{"formula": "AlGa3N4", "sg": "P-43m", "xc": "WC", "remark": "doubtful: it includes the strain energy of another functional's geometry", "energy relative to the composition-weighted average of AlN and GaN in their F4̄3m forms [meV per atom]": 0.960}